Computed values

Q: What does revTPSS give for B82-Zr2Al?
A: The volume is 20.2 Å³/atom.

Q: What does TASK give for a sheet of WMoS2Te2 in Pm (2 layers) (remark: doubtful)?
A: The work function is 5.82 eV.

Q: What does r2SCAN give for the (001) Zr3NbN3 surface in Cmcm, no. 63 (4.6 Å film)?
A: The work function is 2.95 eV.

Task: estimate the HSE06 result for a substitutional Ti impurity at the Mo site in MoN in P3m1, no. 156 (1 in 18).
Answer: density of states within about 0.4 eV of the Fermi level 0.424 states/eV per atom

Q: What does PBEsol+DMFT give for a substitutional Zn impurity at the Co site in Mg2CrCo3S8 in R-3m, no. 166 (1 in 6) (remark: not the ground state)?
A: The largest lasting moment of a d shell in the paramagnet is 3.088 μB and the largest instantaneous moment of a d shell is 3.314 μB.

Q: What does PBEsol give for the (100) Cs2AgAuCl6 surface in I4/mmm, no. 139 (3.6 Å film)?
A: The calculated smallest direct gap is 1.286 eV.

Task: estimate the r2SCAN result for a substitutional Bi impurity at the Re site (site 1 of 2) in MoReS2Te2 in P3m1, no. 156 (1 in 6) (remark: doubtful: it includes the strain energy of another functional's geometry).
Answer: substitution energy 0.97 eV

Q: What does r2SCAN give for Pb substituting for In (site 3 of 3) in ScIn3Al4N8 in P3m1 (1 in 9)?
A: The lattice constant a is 3.316 Å, the lattice constant c is 21.70 Å, the mean distance from the doped site to its 4 nearest neighbours is 2.201 Å and the change in volume per atom is 0.786 %.

Task: estimate the GW (G0W0 from PBEsol) result for a neutral O interstitial in Zn4S3Te in Cm (32-atom cell).
Answer: calculated widest gap near the Fermi level 1.802 eV and calculated gap between filled and empty levels 1.802 eV

Q: What does HSE06 give for NbRu2Fe in P4/mmm, no. 123?
A: The calculated band gap is 0.00 eV.

Task: estimate the r²SCAN+rVV10 result for an atomically thin sheet of MnRhCl6 in C2, no. 5 (2 layers).
Answer: net magnetic moment 0.50 μB/atom

Task: estimate the PBEsol result for a neutral vanadium antisite on the Zn site in VMn2Zn in P4/mmm, no. 123 (32-atom cell) (remark: doubtful).
Answer: density of states within about 0.4 eV of the Fermi level 0.633 states/eV per atom, spin polarisation near the Fermi level -44.09 %, net spin moment of the cell 19.34 μB and largest spin moment on one atom 1.770 μB

Task: estimate the r2SCAN result for the (110) ordered Ga0.5Al0.5Sb surface in I-42d, no. 122 (8.7 Å film).
Answer: ionization energy 4.93 eV

Q: What does PBEsol give for a neutral Ni-site vacancy in Fe3PtNi4 in Pmmm, no. 47 (32-atom cell)?
A: The mean outward shift of the defect site's first shell of neighbours is -0.017 Å and the largest shift of a host atom is 0.069 Å.

Q: What does r2SCAN give for the (110) Ca4Al2N surface in I41/amd, no. 141 (6.8 Å film)?
A: The work function is 2.66 eV.

Q: What does PBEsol give for the (010) Zr2CoSi surface in Pmc21, no. 26 (10.6 Å film)?
A: The work function is 3.83 eV.